Computed values

1. a-SiO2 surface with OH coverage of 4.1 nm⁻², etch step (*O)2Si(OH)2 + HCOOH(g) → (*O)Si(OCHO)(OH)2 + *OH (HCOOH breaking the Si-O back bond; once the site has reacted with 1 H2O), initial d(Si-O) = 1.61, 1.63, 1.63, 1.63 Å at the reacting Si, 1.63 Å bond broken, cell area 1.45 nm²: r2SCAN+rVV10 (remark: one patch of a glass that a learned potential made; one site of one small amorphous model; the surface is metastable, as it has a lower form; charges from the smooth valence density) transition-state Bader charge q of the reacting silicon atom 3.24 e, transition-state Bader charge q of the reacting hydrogen atom 0.69 e